Simulation summary

rupture of the Si–N linkage of Si(NHSiH3)3-NH2, a molecular model of silicon nitride, by HF together with H3PO4 in aqueous medium, 3 further explicit waters, etchant at 1 mol/L, its parts already together, associative path by LC-ωPBE-D3(BJ)/SMD//B3LYP-D4 (remark: this method missed its lab check) → relative Gibbs energy of the pre-reactive complex (25 °C, separated reactants as zero) -16.2 kJ mol⁻¹, free energy of the Si–O bond-forming transition state TS1 relative to the isolated reactants at 25 °C 4.0 kJ mol⁻¹, free-energy difference at 25 °C (first intermediate, an adduct, minus separated reactants) -17.2 kJ mol⁻¹, Gibbs free energy of the second transition state (H transfer) relative to the separated reactants at 25 °C -14.8 kJ mol⁻¹, G_rel of intermediate 2 (adduct, 25 °C, reference: reactants at infinite separation) -37.0 kJ mol⁻¹, ΔG of TS3 vs. separated reactants (Si-F bond forming, 2 H transfers, 25 °C) 6.3 kJ mol⁻¹